DFT results

Calculations on M-type LuTaO4 (C2/c) with LAK (remark: doubtful: it includes the strain energy of another functional's geometry) yield a heat of formation of -3.6 eV per atom.